Computed values

Compound & Case & Method & Remark & Result \\
\hline
O-site N near the a-HfO$_{2}$/a-In$_{3}$GaZn$_{2}$O$_{8}$ interface & 0.5 Å into the amorphous HfO2 from interface 1, at a site bonded to 2 Hf + 1 In + 1 Zn & HSE06 & one site in one model; includes a wider rearrangement of the stack; not converged with the cell's size; this method missed its lab check & (+5/+4) charge transition level above the a-In$_{3}$GaZn$_{2}$O$_{8}$ VBM 1.14 eV; E$_{C}$ − E$_{t}$ (+5/+4, a-In$_{3}$GaZn$_{2}$O$_{8}$) 1.12 eV; (+5/+4) charge transition level above the a-HfO$_{2}$ VBM 1.56 eV; E$_{C}$ − E$_{t}$ (+5/+4, a-HfO$_{2}$) 3.99 eV; (+4/-1) charge transition level above the a-In$_{3}$GaZn$_{2}$O$_{8}$ VBM 1.40 eV; E$_{C}$ − E$_{t}$ (+4/-1, a-In$_{3}$GaZn$_{2}$O$_{8}$) 0.87 eV \\
interstitial O near the interface of amorphous Al2O3 on amorphous In3GaZn2O8 & 1.4 Å into the amorphous Al2O3 from interface 2, bonded to 1 Al + 2 O at charge +2, bonded to 3 Al + 1 In at charge -2 & TASK & one site in one model; a metastable level in HSE06; the same calculation in HSE06 missed its lab check & (0/-1) charge transition level above the a-In$_{3}$GaZn$_{2}$O$_{8}$ VBM 0.59 eV \\